crystal; symmetry; system; functional; remark; result
PbIn2S4; Pnma; (100) surface, ending in S over In, from the bulk band edges; HSE; -; EA 4.81 eV
InSbS (0 1 0) surface; Cm, No. 8; InSbS termination above InSbS; r2SCAN+rVV10; -; E_surf 0.80 J/m2
CaAuIn2; Cmcm; dilute Mn solute; r²SCAN; it replaces In; "enthalpy of solution at saturation 0.49 eV; solute relaxation volume -3.9 Å³ per solute atom; magnetic moment of the solute atom 4.3 Bohr magnetons"
telluronevskite (Bi3TeSe2); P-3m1, No. 164; neutral Vac_Te, Te-rich limit; r2SCAN+rVV10; -; formation energy without structural relaxation 2.38 eV